{"formula": "gaseous Co(CO)2(NO)(NCMe)", "case": "name: (acetonitrile)dicarbonyl(nitrosyl)cobalt", "xc": "ωB97M-V//ωB97X-D3(BJ)", "remark": "spin-contaminated", "energy change of the cation on relaxation from the neutral geometry [eV]": -0.93}
{"formula": "a-SiO2 slab with 4.1 surface OH per nm²", "case": "HfCl4 adsorbed on a full inhibitor layer of butanoic acid (bound by nPrCOOH + OH* → C4H7O2* + H2O; 3.4 per nm²), lateral cell area: 1.45 nm²", "xc": "transition-state theory on r2SCAN+rVV10", "remark": "not checked against measurements; one patch of a glass that a learned potential made; the slab has a lower form; with estimated vibrations", "Arrhenius E_des for intact molecular desorption at 250 °C [eV]": 1.66, "log10(A_des / s⁻¹) for molecular desorption at 250 °C": 18.0, "log10 of the first-order rate constant for molecular desorption in s⁻¹ at 150 °C": -1.8, "log10 of the first-order rate constant for molecular desorption in s⁻¹ at 250 °C": 2.0, "log10 of the first-order rate constant for molecular desorption in s⁻¹ at 350 °C": 4.6}
{"formula": "CCN* → C2* + N* on Ru(0001)", "xc": "harmonic transition-state theory on r2SCAN+rVV10//rev-vdW-DF2", "remark": "the same calculation in rev-vdW-DF2 missed its lab check on barriers", "log10 k_fwd (s⁻¹) at 200 °C": 1.7, "log10 k_fwd (s⁻¹) at 300 °C": 3.5, "log10 k_fwd (s⁻¹) at 400 °C": 4.7, "log10(k_rev/s⁻¹) at 300 °C, per site at unit coverages": -5.7}
{"formula": "monoclinic HfO2", "sg": "P21/c", "case": "interstitial N next to interstitial N, charge -1, spin 1/2, about Ci symmetry, nucleus: O with 4 Hf at 2.13 to 2.35 Å, 2.57 Å from the atom with the most spin, mean of 2 alike", "xc": "DD-PBE0 on HSE06 geometries", "isotropic hyperfine interaction with the oxygen-17 nucleus [MHz]": -0.61, "axial component of the ¹⁷O hyperfine tensor, (A∥ − A_iso)/2 [MHz]": -0.49, "nuclear quadrupole coupling constant of ¹⁷O [MHz]": 0.57, "spin-up minus spin-down electron count in the atom's Voronoi cell [electrons]": 0.002}
{"formula": "SiCl4 adsorbed on AlN(0001) with OH on 3/4 of the top Al atoms and H2O on the remaining 1/4", "case": "molecular adsorption, coverage 1.00 nm⁻²", "xc": "r2SCAN+rVV10", "remark": "not checked against measurements; partly dissociated, with a bond stretched by over 18%; the slab has an unscreened polarization field; the surface is metastable, as it has a lower form; a bond of the surface opens", "adsorption energy (negative if bound) [eV]": -0.69}
{"formula": "lithium-doped ZrO2, monoclinic P21/c polymorph, 6.25% cation-site substitution, 4.69% of O sites vacant as compensation", "case": "σ = 0, single SQS configuration, Zr30Li2O61", "xc": "r2SCAN+rVV10", "monoclinic angle β [deg]": 99.1, "unit-cell volume per cation site [Å^3]": 34.98}
{"formula": "4H-SiC", "sg": "P63mc, no. 186", "case": "Ti incorporated on the Si sublattice, 4H, Si(k) site, neutral charge state", "xc": "DFT-PBEsol", "remark": "from a small supercell, whose images affect the defect strongly", "Ti-C bond length (3 nearest C atoms) [Å]": 1.99, "Ti–C bond-stretching stiffness for each of the 3 C atoms closest to Ti [eV/Å²]": 12.1, "4th shortest Ti–C interatomic distance [Å]": 2.02, "k_stretch(Ti–C) for the 4th nearest C [eV/Å²]": 10.7}
{"formula": "beta-Ta2H", "case": "relaxed using the r2SCAN functional, a the shortest axis and c the longest", "xc": "r2SCAN + Boltzmann transport with a constant mean free path", "remark": "this method missed its lab check", "normal Hall coefficient at 295 K (low field along a, negative for n-type conduction) [×10⁻¹⁰ m³/C]": 2.71, "weak-field ordinary Hall coefficient at 295 K with the magnetic field along the b axis [×10⁻¹⁰ m³/C]": 1.57, "ordinary part of the weak-field Hall coefficient at 295 K for H//c (RH < 0 if electron-like) [×10⁻¹⁰ m³/C]": 0.979, "295 K ordinary Hall coeff. (low field, avg. over directions, − for electrons, + for holes) [×10⁻¹⁰ m³/C]": 1.75}
{"formula": "H loss from CH3NCH2* to give CH3NCH* and H* on the N-terminated (10-11) facet of epsilon-TaN", "xc": "r2SCAN+rVV10//rev-vdW-DF2", "remark": "not checked against measurements", "reaction energy at infinite separation of the adsorbed species [eV]": -0.78}
{"formula": "polar orthorhombic (Pca21) HfO2 with La on 12.5% of the cation sites, Ti on 6.25% of the cation sites and compensating vacancies on 3.12% of the O sites", "case": "stress-free, one quasi-random Hf26La4Ti2O62 cell, uniform polarization reversal with oxygen crossing the cation planes, through Pbcm", "xc": "HSE06 on r2SCAN+rVV10 geometries", "remark": "not checked against measurements; the polar phase is strongly distorted; includes an atom's hop to another site", "switching barrier Eb [meV per formula unit]": 257.7}
{"formula": "a-InGaZnO4", "case": "Zn atom (bonded to 4 O; 3.83 Å from the defect) (the higher in coupling of 2 such) at an O vacancy holding two H (charge +2; as one H on metal and a hydroxyl; the missing O was bonded to 3 In and 1 Ga; nearest metals In at 2.1 Å, In at 2.2 Å, Ga at 2.3 Å, In at 2.4 Å and Ga at 3.4 Å)", "xc": "DFT-r2SCAN", "remark": "such values missed their lab check; a learned potential made the glass", "⁶⁷Zn quadrupole coupling constant (C_Q) [MHz]": 43.2, "EFG tensor asymmetry": 0.21}
{"formula": "Si(SiH3)F⁺ formation from gas-phase Si(SiH3)F2 (e⁻ + Si(SiH3)F2 → Si(SiH3)F⁺ + F + 2e⁻)", "xc": "PBE0-D3(BJ)//ωB97X-D3(BJ)", "remark": "not checked against measurements", "minimum energy thermochemically required for the reaction at 0 K [eV]": 13.53}
{"formula": "free-standing (112) slab of tetragonal (P42/nmc) ZrO2 with 8 cation layers", "case": "H2O adsorbed on both surfaces at 3 per 37 Å² each, indexed to lattice parameters 3.6, 3.6 and 5.2 Å", "xc": "r2SCAN+rVV10", "remark": "not checked against measurements; it may have no barrier to the lower form; only metastable", "effective CN in cation plane 1, numbered from the surface inward and averaged over both faces": 5.9, "effective CN in cation plane 2, numbered from the surface inward and averaged over both faces": 6.4, "effective CN in cation plane 3, numbered from the surface inward and averaged over both faces": 6.4, "effective CN in cation plane 4, numbered from the surface inward and averaged over both faces": 6.4}
{"formula": "wurtzite GaN(0001) sandwiched between short-circuited Zr-terminated ZrB2(0001) electrodes", "case": "film thickness 8 cation planes, AlB2-structured ZrB2 strained in-plane to match the film, atomically sharp interfaces, single-domain state", "xc": "PBEsol with a finer k-mesh on r2SCAN+rVV10 geometries", "remark": "the same calculation in r2SCAN+rVV10 missed its lab check; carriers spilled into the film in r2SCAN+rVV10, so barriers and fields reflect a pinned band edge, not the interface; includes any change in the interface's bonding", "n-type SBH difference between polarization states (away from minus toward the electrode) [eV]": -1.45}
{"formula": "La/Cl co-substituted polar orthorhombic ZrO2, La at 3.12% of the cation sublattice and Cl at 1.56% of the anion sublattice", "case": "0 GPa, Zr31LaO63Cl quasirandom supercell, single configuration, single domain, 1-axis on the long axis, 3-axis on the polarization vector as defined from cubic fluorite", "xc": "DFT-r2SCAN", "remark": "not checked against measurements", "piezoelectric modulus e33 [C m⁻²]": -1.49, "piezoelectric modulus e31 [C m⁻²]": -2.14, "piezoelectric modulus e32 [C m⁻²]": -1.92, "piezoelectric modulus e15 [C m⁻²]": -0.36, "piezoelectric modulus e24 [C m⁻²]": 0.66}
{"formula": "reaction Mo(N(CH3)2)2* + H* → Mo(N(CH3)2)* + HN(CH3)2* on Mo(111)", "xc": "optB88-vdW//rev-vdW-DF2", "remark": "this method puts whole depositions too far uphill", "reaction energy at infinite separation of the adsorbed species [eV]": 0.70}
{"formula": "gaseous AlBrCl2", "case": "10 Pa in a N2 background of 100 Pa", "xc": "unimolecular rate theory on PBE0-D3(BJ)", "remark": "the same calculation in ωB97M-V missed its lab check on main-group rates", "common logarithm of the upper bound to the total one-step unimolecular thermal decomposition rate in s⁻¹ at 100 °C": -41.8, "common logarithm of the upper bound to the total one-step unimolecular thermal decomposition rate in s⁻¹ at 200 °C": -30.3, "common logarithm of the upper bound to the total one-step unimolecular thermal decomposition rate in s⁻¹ at 300 °C": -22.9, "common logarithm of the upper bound to the total one-step unimolecular thermal decomposition rate in s⁻¹ at 400 °C": -17.7}
{"formula": "cubic TiN", "sg": "Fm-3m, no. 225", "case": "iodine trapped by the nitrogen vacancy, I with 6 Ti and 12 N neighbors", "xc": "DFT-r2SCAN", "partial charge on iodine from Bader analysis [e]": -0.56, "I Bader volume [Å^3]": 19.6}
{"formula": "amorphous phase of In-Ga-Zn-O with 1:3:2 cation stoichiometry", "case": "In atom (neighbours O at 2.11, 2.14, 2.14, 2.16 and 2.35 Å; nearest metal Ga at 2.97 Å; 2.27 Å from the defect) at an O vacancy (charge +2; the missing O was bonded to 1 In, 1 Ga and 1 Zn; nearest metals Zn at 1.7 Å, Ga at 2.0 Å, In at 2.3 Å, Ga at 2.6 Å and Ga at 2.8 Å)", "xc": "DFT-r2SCAN", "remark": "not checked against measurements; a learned potential made the glass; without the cell's charged background, about 0.2 eV higher per unit of positive charge; with the core hole its sign may differ", "initial-state contribution to the In 1s binding energy shift from the average over In atoms in the defect-free film [eV]": 0.97, "initial-state In 1s core-level shift (CLS) from the same atom's binding energy in the pristine structure [eV]": 0.88}
{"formula": "monoclinic ZrHfO4", "sg": "Pc, no. 7", "case": "Ti incorporated on the Hf sublattice, polar orthorhombic phase, Hf and Zr in alternate (001) planes, charge -2, spin 1, about C1 symmetry, nucleus: Ti with 7 O at 2.15 to 2.41 Å, part of the defect and with the most spin", "xc": "PBEsol on HSE06 geometries", "remark": "transition-metal guests' couplings missed their lab check; the orbital term is left out, and may be large", "titanium-47 axial hyperfine parameter b, defined by A∥ = a + 2b [MHz]": -1.84}
{"formula": "gaseous tBuBr⁻", "case": "doublet, in loosely held pieces, anion of: tert-butyl bromide", "xc": "ωB97X-D3(BJ)", "Hirshfeld atomic charge of Br [e]": -0.82, "Br Hirshfeld spin population": 0.01}
{"formula": "Si(100)-p(2×2) (clean, buckled dimers)", "case": "B atom (bonded to 3 H, and to 2 Si of the surface) of intact adsorbed BH3, coverage = 0.85/nm2", "xc": "r2SCAN+rVV10", "remark": "partly dissociated, with a bond stretched by over 18%", "distance from B to its nearest bonded H neighbour [Å]": 1.20, "longest B–H bond length [Å]": 1.42, "smallest r(B–Si) to a substrate atom [Å]": 2.03, "maximum bond length r_max(B–Si_surf) [Å]": 2.28, "z coordinate relative to the highest non-hydrogen atom of the slab without adsorbate [Å]": 1.4}
{"formula": "gaseous [(ZnBr2)2]⁻", "case": "doublet, rearranged, anion of: zinc dibromide dimer", "xc": "ωB97X-D3(BJ)", "lowest Hirshfeld partial charge on any Zn atom [e]": 0.08, "most positive Zn net atomic charge by Hirshfeld partitioning [e]": 0.31, "lowest Hirshfeld partial charge on any Br atom [e]": -0.42, "most positive Br net atomic charge by Hirshfeld partitioning [e]": -0.32, "minimum stockholder (Hirshfeld) spin population at an individual Zn atom": 0.01, "maximum Hirshfeld spin population ρs(Zn)": 0.79}
{"formula": "amorphous phase of In-Ga-Zn-O with 3:1:2 cation stoichiometry", "case": "O vacancy (charge +1; the missing O was bonded to 3 In and 1 Ga; nearest metals In at 2.0 Å, In at 2.2 Å, In at 2.3 Å, Ga at 2.9 Å and Zn at 3.2 Å)", "xc": "DFT-r2SCAN", "remark": "not checked against measurements; a learned potential made the glass; this form is never the stable one in HSE06", "square root of the second central moment of the full EPR spectrum due to In, Ga and H hyperfine interactions [mT]": 274.8, "standard deviation of the full EPR spectrum due to In, Ga and H hyperfine splittings excluding the largest-contributing nucleus [mT]": 99.4, "spin participation ratio (as a fraction of a cell of about 170 atoms)": 0.060}
{"formula": "otherwise clean Si(001)-2×1 with one P atom in the nearest like top site not bonded to the site", "case": "reaction Cl* + H* → HCl(g) (recombinative desorption) at neighbouring atoms of two dimers in one row (Si-Cl and Si-H), 2.36 nm² slab cell", "xc": "RPBE//r2SCAN+rVV10", "remark": "r2SCAN+rVV10 missed its lab check on barriers; a lower path may exist; no saddle was found", "activation energy [eV]": 2.12}
{"formula": "D023 HfAl3", "sg": "I4/mmm", "xc": "optB88-vdW//rev-vdW-DF2", "harmonic formation enthalpy at 298 K [eV/atom]": -0.401}
{"formula": "otherwise bare Ge(001)-2×1 with a single-atomic-layer Si termination", "case": "reaction H* + H* → H2(g) (recombinative desorption) at neighbouring atoms of two dimers in one row (Si-H and Si-H), 2.56 nm² slab cell", "xc": "transition-state theory on HSE06-D3(BJ)//r2SCAN+rVV10", "remark": "r2SCAN+rVV10 missed its lab check on barriers; a bare dimer is flat rather than buckled in some state; a state with two lone dangling bonds may have a lower, spin-polarized form", "base-10 logarithm of the barrier-crossing rate constant in s⁻¹ at 300 °C": -5.5, "base-10 logarithm of the barrier-crossing rate constant in s⁻¹ at 400 °C": -2.6, "base-10 logarithm of the barrier-crossing rate constant in s⁻¹ at 500 °C": -0.5}
{"formula": "HfO2:Al,Si (P21/c monoclinic), Al on 6.25% and Si on 3.12% of cation sites, compensating vacancies on 1.56% of O sites", "case": "σ = 0, single SQS configuration, Hf29Al2SiO63", "xc": "DFT-PBEsol", "remark": "not checked against measurements", "pseudocubic short-axis length [Å]": 5.088, "intermediate pseudo-cubic cell parameter [Å]": 5.122, "largest pseudocubic lattice parameter [Å]": 5.285}
{"formula": "isolated Sn⁰–La⁰ atom pair", "case": "lowest-lying state found, classical elastic scattering, repulsive part of the interaction, vs. relative kinetic energy", "xc": "scalar-relativistic Hartree-Fock", "remark": "not checked against measurements", "momentum-transfer cross section at 100 eV [Å²]": 6.23, "momentum-transfer cross section at 300 eV [Å²]": 3.84, "momentum-transfer cross section at 1000 eV [Å²]": 2.14, "momentum-transfer cross section at 3000 eV [Å²]": 1.14}
{"formula": "dissociation of SiH3OC(CH3)(CHC(CH3)(O))* into SiH2OC(CH3)(CHC(CH3)(O))* and H* on Ru/Si-terminated RuSi(110) (CsCl structure)", "xc": "optB88-vdW//rev-vdW-DF2", "remark": "the same calculation in rev-vdW-DF2 missed its lab check; it probably has a faster way to split", "transition-state energy relative to the gas-phase reactant [eV]": -1.79}
{"formula": "amorphous Al2O3", "case": "one Ar atom, at one cell's lowest site, centred 2.37 Å from the nearest atom of the undisturbed glass, closest contact Ar to Al 2.71 Å, at rest", "xc": "r2SCAN+rVV10", "remark": "a learned potential made the glass", "Bader atomic charge Q(Ar) [e]": -0.05, "maximum atomic displacement of the glass [Å]": 0.35, "energy cost of deforming the glass [eV]": 0.25}
{"formula": "the gas-phase reaction HfPhCl3 → HfCl3 + Ph", "xc": "PBE0-D3(BJ)", "remark": "not checked against measurements", "bond dissociation energy at 298 K (as an enthalpy) [kJ mol⁻¹]": 353.4, "ΔS_rxn at 298 K and 1 bar [J/(mol K)]": 163}